First-principles data

Q: What does optB88-vdW//rev-vdW-DF2 give for the reaction BCl* → B* + Cl* on Mo(321) (remark: not checked against measurements)?
A: The reaction energy relative to isolated adsorbed species, without coadsorbate interactions is -0.80 eV.

Q: What does r2SCAN+rVV10 give for the reaction Ru(EtCp)2 → C14H17Ru* + H* (by C-H scission; Ru(EtCp)2 = bis(ethylcyclopentadienyl)ruthenium) at a full inhibitor layer of hexamethyldisilazane (bound by SiMe3(NHSiMe3) → Si2C6H18N* + ½ H2; 1.9 per nm²), less one molecule per cell, on clean (0001) facet of Ru (A = 1.57 nm² per cell) (remark: not checked against measurements; other bonds change too)?
A: The reaction energy from the separated reactants to the adsorbed products is -1.97 eV.